Calculated properties

At the r2SCAN level, TaLiO₃ (#63) shows an energy difference ΔE with respect to the R3c phase of 198.5 meV atom⁻¹.
According to PBE, NbLiO₃ (#62) has an energy difference ΔE with respect to the R3c phase of 84.35 meV atom⁻¹.
According to PBEsol+U, ilmenite-type ZnGeO3 (R-3) (remark: doubtful: it includes the strain energy of another functional's geometry) has an energy difference ΔE with respect to the R3c phase of -63.60 meV atom⁻¹.